Calculated properties

Formula; System; Functional; Remark; log10 of the reverse rate coefficient in s⁻¹ per surface site at 300 °C, for unit coverages of the reacting species
HCHO* → HCO* + H* step on the (101) face of Al/Cu-terminated θ-CuAl₂; -; harmonic transition-state theory on r2SCAN+rVV10//rev-vdW-DF2; "the same calculation in rev-vdW-DF2 missed its lab check on barriers; the surface itself rearranges"; 6.4
the reaction CO* → C* + O* on Si-terminated NbSi2(10-12) precovered with 11.7 O per nm²; 1.53 nm² cell; harmonic transition-state theory on r2SCAN+rVV10//rev-vdW-DF2; "the same calculation in rev-vdW-DF2 missed its lab check on clean surfaces' barriers; the surface itself rearranges; the layer has a lower arrangement that the search missed; may include a further rebuilding of the surface"; 2.0